DFT results

formula	case	method	remark	minimum segregation energy over all sites, relative to a substitutional site in bulk NiSi (negative if bound) [eV]
Ni-site Cu at the (011) twin boundary in NiSi (MnP structure type)	areal solute density 1/0.66 nm⁻²	DFT (PBEsol)	not checked against measurements	-0.27